First-principles data

Formula; Space group; System; Theory; V/N [Å³ per atom]
Bi6Ag3PtNi2; R-3; -0.5% (0001) biaxial strain; r2SCAN+SOC; 23.2